DFT results

Task: estimate the r²SCAN result for Ta3WMo8 (Immm).
Answer: ε$_2$^inter(3 eV) 25 and ε$_2$^inter(5 eV) 21

Q: What does r²SCAN give for Al$_7$AuCa$_2$ (P4mm, No. 99)?
A: The ε$_2$^inter(0.5 eV) is 36, the ε$_2$^inter(0.75 eV) is 38, the ε$_2$^inter(1 eV) is 31, the ε$_2$^inter(1.25 eV) is 25, the ε$_2$^inter(1.5 eV) is 26 and the ε$_2$^inter(2 eV) is 33.